Calculations on a sheet of SnGeBi4Te8 (P2/m) (2 layers) with r2SCAN+rVV10 yield an IP of 5.07 eV.

Calculations on neutral antisite Sr on the Sn sublattice (SrSn) (site 3 of 3) in Sn6Nb6Sr (P6/mmm) (26-atom simulation cell) with HSE06 yield a density of electronic states g(E) within roughly 0.4 eV on either side of the Fermi level of 0.386 states/eV per atom.